Simulation summary

When the point defect In_Te (next to 3 As) in Ge2As2Te5 (space group P-3m1) (on 1 of 20 sublattice sites) is calculated with HSE06, the calculated HOMO-LUMO energy gap ΔE_HL is 0.000 eV.